First-principles data

YScSi₂O₇ (space group C2), (001) biaxial strain, ε = +1% | CHGNet 0.3.0 (machine-learned potential) | volume: 12.6 Å³ per atom
Li₂CSe₃ (space group P6₃/mcm) | DFT (r2SCAN) | volume: 18.8 Å³ per atom
CdSnSiGeO7 (space group P1), +1.2% uniaxial strain along [010] | DFT (r2SCAN) | volume: 12.5 Å³ per atom
Pb2SnTiO6 (space group Amm2) | DFT (PBEsol) | volume: 13.1 Å³ per atom
NaYF₄ (sodium yttrium fluoride) (space group R3̄m) | DFT (PBE) | volume: 14.5 Å³ per atom
SiSn (space group R3̄m) | DFT (PBE) | volume: 27.7 Å³ per atom
LuF3 (space group Pm-3m) | DFT (r2SCAN) | volume: 18.6 Å³ per atom
Hg₂Sb₂Te₅ (space group P3̄m1), P3̄m1-type order, 43% pairs of dissimilar atoms | PET-MAD-S 1.6 (machine-learned potential) | volume: 31.9 Å³ per atom
SnS₂O₆ (space group Pa3̄) | DFT (r2SCAN) | volume: 14.1 Å³ per atom
ZrNF (zirconium nitride fluoride) (space group F4̄3m) | vdW-DF-C09 | volume: 11.5 Å³ per atom
Ge2CO2 (space group I-4m2), -0.5% biaxial strain in the (001) plane | DFT-LDA | volume: 11.4 Å³ per atom
Ti₂CN (space group R3̄m), (0001) biaxial strain, ε = +2% | PET-OMAD-S (machine-learned potential) | volume: 9.8 Å³ per atom
ZrWHfC₃ (space group P3m1) | DFT (PBEsol) | volume: 11.6 Å³ per atom
VMoN₂ (space group P4/mmm) | DFT (PBEsol) | volume: 9.3 Å³ per atom
pyrite-type CdS₂ | PET-MAD-S 1.6 (machine-learned potential) | volume: 21.3 Å³ per atom
Na7LiB4O10 (space group P1), +1% biaxial strain in the (001) plane | DFT (PBE) | volume: 11.7 Å³ per atom